Computed values

Q: What does DFT (r2SCAN) give for NiAu3 in I4/mmm?
A: The real permittivity ε′ at 633 nm is -7.6 and the optical dielectric constant (imaginary part, 633 nm) is 19.

Q: What does r2SCAN+rVV10 give for CsRbAs<sub>2</sub>S<sub>4</sub> in C2?
A: The electron density-of-states effective mass is 1.6 m₀, the 300 K effective density of conduction-band states N<sub>C</sub> is 5e+19 per cm³, the gap to the next-higher conduction band is 0.13 eV, the effective hole mass is 4.7 m₀, the DOS effective mass m*<sub>DOS</sub> (holes) is 12 m₀ and the N<sub>v</sub> at 300 K is 1.1e+21 per cm³.

Task: estimate the DFT (r2SCAN) result for orthorhombic Sc2AuN in Cmcm, no. 63.
Answer: net μ<sub>spin</sub> (SOC) 0.28 μB per formula unit

Q: What does r2SCAN+U+rVV10 shifted to the HSE06 gap give for Ge2MoF8 in P-1?
A: The n<sub>∞</sub> is 1.75, the high-frequency dielectric constant is 3.05, the refractive index n (λ = 589 nm) is 1.79, the Δn (long-wavelength limit) is 0.100, the birefringence at a wavelength of 589 nm is 0.118 and the photon energy at which the direct absorption coefficient reaches 1 μm⁻¹ is 3.25 eV.

Task: estimate the r2SCAN+U result for Co(VO)<sub>2</sub>(PO<sub>4</sub>)<sub>2</sub> in P2<sub>1</sub>/c.
Answer: principal component of the electric field gradient at the cobalt site 8.84 ×10²¹ V/m², asymmetry parameter of the electric field gradient at Co 0.97, absolute value of eQV_zz/h at the cobalt nucleus 89.8 MHz, highest ν<sub>NQR</sub>(Co) 17.3 MHz, principal component of the electric field gradient at the vanadium site 6.71 ×10²¹ V/m² and asymmetry parameter of the electric field gradient at V 0.23

Q: What does DFT (r2SCAN) give for MgTi<sub>2</sub>Ir<sub>3</sub> in P4/mmm?
A: The imaginary part of the interband dielectric function at 3 eV is 22 and the imaginary part of the interband dielectric function at 5 eV is 13.

Task: estimate the r2SCAN+rVV10 result for C4H15N5O5S in P-1.
Answer: E(VB) − E(VB−1) 0.00 eV

Q: What does r2SCAN+rVV10 give for CsCaTmBr<sub>6</sub> in P312?
A: The electron density-of-states effective mass is 6.5 m₀, the 300 K effective density of conduction-band states N<sub>C</sub> is 4.2e+20 per cm³, the gap to the next-higher conduction band is 0.01 eV, the effective hole mass is 5.5 m₀, the DOS effective mass m*<sub>DOS</sub> (holes) is 12 m₀ and the N<sub>v</sub> at 300 K is 1e+21 per cm³.

Q: What does DFT (r2SCAN) give for La<sub>2</sub>BiAsO<sub>6</sub> in Cmc2<sub>1</sub>?
A: The mean net atomic charge of La from Bader analysis is 2.18 e, the mean net atomic charge of Bi from Bader analysis is 1.86 e, the mean net atomic charge of As from Bader analysis is 1.69 e and the mean net atomic charge of O from Bader analysis is -1.32 e.

Q: What does DFT (r2SCAN) give for KScP2O7 in P21/c?
A: The mean net atomic charge of K from Bader analysis is 0.90 e, the mean net atomic charge of Sc from Bader analysis is 2.22 e, the mean net atomic charge of P from Bader analysis is 3.89 e and the mean net atomic charge of O from Bader analysis is -1.56 e.

Q: What does r2SCAN+rVV10 shifted to the HSE06 gap give for ZnSn2Se4 in C2?
A: The n(589 nm, E ⊥ ab) is 1.54, the RI at 589 nm (along a) is 3.16 and the n<sub>b</sub>(589 nm) is 3.23.

Task: estimate the r2SCAN+rVV10 result for Ra<sub>3</sub>SrPo<sub>4</sub> in Cmmm.
Answer: shortest Sr–Po distance 3.51 Å and shortest Ra–Po distance 3.61 Å

Q: What does r2SCAN+rVV10 give for (NH<sub>4</sub>)<sub>2</sub>SnF<sub>6</sub> in P-3m1?
A: The principal component of the electric field gradient at the nitrogen site is 0.43 ×10²¹ V/m², the asymmetry parameter of the electric field gradient at N is 0.00, the absolute value of eQV_zz/h at the nitrogen nucleus is 0.210 MHz, the highest ν<sub>NQR</sub>(N) is 0.158 MHz, the principal component of the electric field gradient at the tin site is 1.81 ×10²¹ V/m² and the asymmetry parameter of the electric field gradient at Sn is 0.00.

Task: estimate the DFT (r2SCAN) result for Ba<sub>2</sub>Ag<sub>5</sub>BiS<sub>6</sub> in C2/m.
Answer: compression modulus 56 GPa

Task: estimate the DFT (r2SCAN) result for Hf in P63/mmc.
Answer: average Bader volume of Hf 22.5 Å³

Task: estimate the r2SCAN+U result for BaMo2(PO4)3 in R-3c.
Answer: perceptual lightness L* 34, colour parameter a* -6, CIELAB b* 2 and metric chroma C*<sub>ab</sub> 6